Computed values

BiAg$_4$Sb [F-43m, #216], point defect Sn$_\text{Bi}$, 1 out of 4
functional: DFT-PBEsol
remark: doubtful
substitutional energy: -0.1 eV

ZnHg$_2$Se$_3$ [P3m1, #156], point defect Cl$_\text{Se}$ (next to 4 Hg), 1 out of 12
functional: PET-MAD-S 1.6+D3(BJ) (machine-learned potential)
substitutional energy: -0.5 eV

CuLaO$_3$ [R-3c, #167], point defect F$_\text{O}$, 1 out of 24
functional: DFT-r2SCAN
remark: doubtful
substitutional energy: -1.8 eV

hP12-WB2 [P63/mmc], V substituting for W, 1 in 16
functional: DFT-HSE06
substitutional energy: -1.4 eV

1T-VSe2 [P-3m1], Sn substituting for Se, 1 in 18
functional: BEEF-vdW
remark: doubtful: it includes the strain energy of another functional's geometry
substitutional energy: 1.0 eV

Nb6PtAl [Pm-3], Ga substituting for Al, 1 in 4
functional: DFT (LDA)
remark: doubtful: it includes the strain energy of another functional's geometry
substitutional energy: -0.1 eV

W$_2$CuCaO$_8$ [P-1, #2], point defect P$_\text{O}$ (site 4 of 4), 1 out of 32
functional: DFT-r2SCAN
substitutional energy: 5.3 eV

Sb$_4$Se$_3$Te$_3$ [Cm, #8], point defect I$_\text{Te}$ (site 2 of 3), 1 out of 9
functional: r2SCAN+D3(BJ)
substitutional energy: 0.1 eV